Ba2ZnPBi [Cmc2_1]; PET-OMat-S (machine-learned potential); formation energy -0.8 eV/atom
NbAg4 [R-3m]; r2SCAN; volume 17 Å³/atom